{"compound": "MoSSe", "system": "sheet", "method": "HSE06@PBE", "remark": "doubtful", "electron affinity [eV]": 3.37}
{"compound": "VS2", "system": "two-dimensional crystal, using the WS2 cell parameters", "method": "DFT (PBE)", "electron affinity [eV]": 5.96}